Simulation summary

MgO, Na incorporated on the Mg sublattice neighboring the Mg vacancy, charge 0, spin 3/2, about Cs symmetry, nucleus: Mg with 6 O at 2.00 to 2.22 Å, 4.7 Å from the atom with the most spin | PBEsol on HSE06 geometries (remark: the isotropic part lacks core polarization) | ²⁵Mg Fermi contact term a_iso: 0.89 MHz | anisotropic ²⁵Mg hyperfine coupling constant b (A∥ = a + 2b): -0.17 MHz